Computed values

## PtBa2O4 in Cmmm
MACE-MPA-0 (machine-learned potential) results
lowest optical phonon frequency at Γ (imaginary shown as negative): 66.49 cm^-1

## PdNiIn in P4/nmm
r²SCAN results
lowest optical phonon frequency at Γ (imaginary shown as negative): 68.42 cm^-1

## Al3Ru4Ta in Pmmm
PBEsol results
lowest optical phonon frequency at Γ (imaginary shown as negative): 98.78 cm^-1
EPC constant λ: 0.279
mean free path le of conduction electrons at 300 K: 9.279 nm

## Au2Ti in I4/mmm, +2.4% (100) biaxial strain, out-of-plane dimension fixed
PBEsol results
lowest optical phonon frequency at Γ (imaginary shown as negative): 105.2 cm^-1